Simulation summary

Within r2SCAN, Cl|Si2Ge2|H at +1% strain with 12.5×10¹² holes per cm² is found to have a Stark shift of the gap of -130 meV.